Compound  Case  Method  Remark  Absolute IR intensity A per cell (E-field perpendicular to the surface) [km/mol]
α-cristobalite SiO2(101) with 4.9 single silanols per nm²  band of the O-H stretch of OH bonded to Ru and Si (one mode per cell) at the reacting site after the step O-Ru(C5H5)* + HCOOH → O-Ru(O2CH)* + CpH (earlier: RuCp2 binds at O-H and loses Cp as CpH), 1.6 nm² cell  rev-vdW-DF2  not checked against measurements; the product may have lower forms  30